First-principles data

Formula; System; Theory; Remark; Initial-state O 1s core-level binding energy shift relative to the O average in the defect-free film [eV]; O 1s binding energy shift without final-state effects, relative to the same atom in the absence of the defect [eV]
amorphous mixed oxide of indium, gallium and zinc in the atomic proportions 2:3:1; "O atom (bonded to 2 Ga and 1 Zn; 3.10 Å from the defect) at an O vacancy holding one H (charge -1; as H on metal; the missing O was bonded to 1 In, 2 Ga and 1 Zn; nearest metals In at 1.6 Å, Ga at 2.0 Å, Ga at 2.1 Å, Zn at 2.7 Å and Ga at 3.5 Å)"; r2SCAN; "not checked against measurements; a learned potential made the glass; it may ionize in a larger cell; metals trap two of the electrons, and in HSE06 such forms are almost never as stable as charge +1; without the cell's charged background, about 0.2 eV higher per unit of positive charge; with the core hole its sign may differ"; 0.03; 0.12
non-crystalline In-Zn oxide of metal composition In:Zn = 1:3; "O atom (bonded to 5 Zn; 2.73 Å from the defect) at an O vacancy with one H 2.5 Å away (charge -1; as H on metal; the missing O was bonded to 1 In and 3 Zn; the metals nearest to the vacant site are Zn at 1.5 Å, Zn at 1.7 Å, In at 2.1 Å, Zn at 2.1 Å and Zn at 3.1 Å)"; r2SCAN; "not checked against measurements; a learned potential made the glass; it may ionize in a larger cell; metals trap two of the electrons, and in HSE06 such forms are almost never as stable as charge +1; without the cell's charged background, about 0.2 eV higher per unit of positive charge; with the core hole its sign may differ"; 0.09; 0.15
amorphous mixed oxide of indium, gallium and zinc in the atomic proportions 1:4:1; "O atom (bonded to 1 In, 1 Ga and 1 Zn; 1.98 Å from the defect) at interstitial H (charge -1; as a hydroxyl; nearest metals Ga at 2.4 Å, Ga at 2.6 Å, Zn at 2.7 Å, Ga at 2.8 Å and In at 3.0 Å)"; r2SCAN; "not checked against measurements; a learned potential made the glass; it may ionize in a larger cell; metals trap two of the electrons, and in HSE06 such forms are almost never as stable as charge +1; without the cell's charged background, about 0.2 eV higher per unit of positive charge; with the core hole its sign may differ"; -0.21; 0.13
amorphous mixed oxide of indium, gallium and zinc in the atomic proportions 1:2:1; "O atom (neighbours Ga at 1.77 Å (which has 3 O), Zn at 1.98 Å (4 O), In at 2.10 Å (5 O); 3.03 Å from the defect) at an O vacancy (charge 0; the missing O was bonded to 1 In and 2 Ga; nearest metals Ga at 1.6 Å, In at 1.9 Å, Ga at 2.4 Å, Zn at 2.8 Å and In at 3.6 Å)"; r2SCAN; "not checked against measurements; a learned potential made the glass; with the core hole its sign may differ"; 0.10; 0.50
amorphous mixed oxide of indium, gallium and zinc in the atomic proportions 4:1:1; "O atom (bonded to 2 In and 1 Ga; 2.85 Å from the defect) at an O vacancy with one H 3.2 Å away (charge -1; as H on metal; the missing O was bonded to 2 In, 1 Ga and 1 Zn; the metals nearest to the vacant site are Ga at 1.5 Å, In at 1.9 Å, In at 2.1 Å, Ga at 3.7 Å and In at 3.8 Å)"; r2SCAN; "not checked against measurements; a learned potential made the glass; it may ionize in a larger cell; metals trap two of the electrons, and in HSE06 such forms are almost never as stable as charge +1; includes a lasting rearrangement of the glass; without the cell's charged background, about 0.2 eV higher per unit of positive charge; with the core hole its sign may differ"; -0.29; 0.07
amorphous In-Ga oxide (In:Ga = 1:5); "O atom (bonded to 3 Ga; 3.42 Å from the defect) at interstitial H (charge -1; as a hydroxyl; nearest metals In at 2.5 Å, Ga at 2.6 Å, Ga at 2.6 Å, In at 3.0 Å and Ga at 3.2 Å)"; r2SCAN; "not checked against measurements; a learned potential made the glass; metals trap two of the electrons, and in HSE06 such forms are almost never as stable as charge +1; without the cell's charged background, about 0.2 eV higher per unit of positive charge; with the core hole its sign may differ"; 0.49; 0.17
non-crystalline In-Zn oxide of metal composition In:Zn = 1:5; "O atom (bonded to 1 In and 3 Zn; 3.74 Å from the defect) at an O vacancy holding one H (charge -1; as H on metal; the missing O was bonded to 1 In and 3 Zn; nearest metals Zn at 1.7 Å, Zn at 1.9 Å, In at 2.1 Å, Zn at 2.6 Å and Zn at 2.9 Å)"; r2SCAN; "not checked against measurements; a learned potential made the glass; it may ionize in a larger cell; metals trap two of the electrons, and in HSE06 such forms are almost never as stable as charge +1; without the cell's charged background, about 0.2 eV higher per unit of positive charge; with the core hole its sign may differ"; -0.17; -0.42
amorphous mixed oxide of indium, gallium and zinc in the atomic proportions 1:3:2; "O atom (bonded to 2 Ga and 1 Zn; 2.84 Å from the defect) at an O vacancy with one H 3.8 Å away (charge -1; as H on metal; the missing O was bonded to 3 Ga; the metals nearest to the vacant site are Ga at 1.4 Å, In at 2.1 Å, Zn at 2.4 Å, Ga at 3.3 Å and Ga at 3.4 Å)"; r2SCAN; "not checked against measurements; a learned potential made the glass; metals trap two of the electrons, and in HSE06 such forms are almost never as stable as charge +1; without the cell's charged background, about 0.2 eV higher per unit of positive charge; with the core hole its sign may differ"; -0.26; -0.40
non-crystalline In-Zn oxide of metal composition In:Zn = 1:1; "O atom (neighbours Zn at 1.92 Å (which has 4 O), Zn at 1.98 Å (4 O), In at 2.12 Å (5 O), In at 2.53 Å (5 O); 2.38 Å from the defect) at an O vacancy with one H 4.1 Å away (charge -1; as H on metal; the missing O was bonded to 2 In and 2 Zn; the metals nearest to the vacant site are Zn at 1.6 Å, In at 1.8 Å, In at 2.5 Å, In at 3.1 Å and Zn at 3.3 Å)"; r2SCAN; "not checked against measurements; a learned potential made the glass; metals trap two of the electrons, and in HSE06 such forms are almost never as stable as charge +1; without the cell's charged background, about 0.2 eV higher per unit of positive charge; with the core hole its sign may differ"; -0.55; -0.47
amorphous In-Ga-Zn oxide (In:Ga:Zn = 5:1:6); "O atom (bonded to 1 In, 1 Ga and 2 Zn; 3.24 Å from the defect) at an O vacancy holding one H (charge -1; as H on metal; the missing O was bonded to 1 In, 1 Ga and 2 Zn; nearest metals Ga at 1.5 Å, Zn at 1.9 Å, In at 2.0 Å, Zn at 2.7 Å and Zn at 2.8 Å)"; r2SCAN; "not checked against measurements; a learned potential made the glass; it may ionize in a larger cell; metals trap two of the electrons, and in HSE06 such forms are almost never as stable as charge +1; without the cell's charged background, about 0.2 eV higher per unit of positive charge; with the core hole its sign may differ"; 0.12; 0.04
a-InGaZnO4 (low density, 5.24 g/cc); "O atom (bonded to 3 In; 3.30 Å from the defect) at an O vacancy with one H 2.5 Å away (charge -1; as H on metal; the missing O was bonded to 1 In and 2 Zn; the metals nearest to the vacant site are Zn at 1.2 Å, In at 1.9 Å, Zn at 2.8 Å, Ga at 3.1 Å and Ga at 3.4 Å)"; r2SCAN; "not checked against measurements; a learned potential made the glass; metals trap two of the electrons, and in HSE06 such forms are almost never as stable as charge +1; without the cell's charged background, about 0.2 eV higher per unit of positive charge; with the core hole its sign may differ"; -0.40; -0.07
amorphous In-Ga oxide (In:Ga = 1:2); "O atom (bonded to 2 In and 1 Ga; 1.84 Å from the defect) at interstitial H (charge +1; as a hydroxyl; nearest metals Ga at 2.4 Å, In at 2.6 Å, In at 2.7 Å, In at 2.9 Å and Ga at 3.1 Å)"; r2SCAN; "not checked against measurements; a learned potential made the glass; without the cell's charged background, about 0.2 eV higher per unit of positive charge; with the core hole its sign may differ"; 0.10; 0.43
non-crystalline In-Ga oxide of metal composition In:Ga = 2:1; "O atom (bonded to 3 In and 1 Ga; 2.99 Å from the defect) at an O vacancy holding one H (charge +1; as H on metal; the missing O was bonded to 2 In and 2 Ga; nearest metals Ga at 2.0 Å, In at 2.0 Å, In at 2.2 Å, Ga at 2.5 Å and Ga at 3.7 Å)"; r2SCAN; "not checked against measurements; a learned potential made the glass; without the cell's charged background, about 0.2 eV higher per unit of positive charge; with the core hole its sign may differ"; 0.33; 0.20
amorphous mixed oxide of indium, gallium and zinc in the atomic proportions 3:2:1; "O atom (bonded to 2 Ga and 1 Zn; 3.37 Å from the defect) at an O vacancy holding one H (charge -1; as H on metal; the missing O was bonded to 1 In, 2 Ga and 1 Zn; nearest metals Ga at 1.8 Å, In at 1.9 Å, Ga at 2.3 Å, Zn at 2.3 Å and Ga at 3.5 Å)"; r2SCAN; "not checked against measurements; a learned potential made the glass; metals trap two of the electrons, and in HSE06 such forms are almost never as stable as charge +1; without the cell's charged background, about 0.2 eV higher per unit of positive charge; with the core hole its sign may differ"; 0.34; 0.09
amorphous mixed oxide of indium, gallium and zinc in the atomic proportions 3:1:1; "O atom (bonded to 2 In and 1 Zn; 3.18 Å from the defect) at interstitial H (charge +1; as a hydroxyl; nearest metals In at 2.6 Å, In at 2.6 Å, In at 2.6 Å, Ga at 2.7 Å and In at 2.8 Å)"; r2SCAN; "not checked against measurements; a learned potential made the glass; includes a lasting rearrangement of the glass; without the cell's charged background, about 0.2 eV higher per unit of positive charge; with the core hole its sign may differ"; 0.20; 0.54
amorphous In-Zn oxide (In:Zn = 2:1); "O atom (bonded to 3 In and 1 Zn; 2.82 Å from the defect) at interstitial H (charge -1; as H on metal; nearest metals In at 1.8 Å, In at 1.9 Å, In at 3.0 Å, In at 3.4 Å and Zn at 3.7 Å)"; r2SCAN; "not checked against measurements; a learned potential made the glass; usually not the lowest form at this charge; includes a lasting rearrangement of the glass; without the cell's charged background, about 0.2 eV higher per unit of positive charge; with the core hole its sign may differ"; 0.68; 0.19